DFT results

When SnMn4Y2Si3 (space group No. 38) is calculated with GGA-PBEsol, the ΔH_mix relative to YMn2Si2 (I4/mmm) and YMn2Sn2 (I4/mmm) is 27.02 meV per atom, the Hill-averaged Poisson ratio is 0.298, the v_L (polycrystal) is 5.782 km/s, the transverse sound velocity v_t of the polycrystalline aggregate is 3.099 km/s and the Debye temperature derived from elastic moduli is 406.7 K.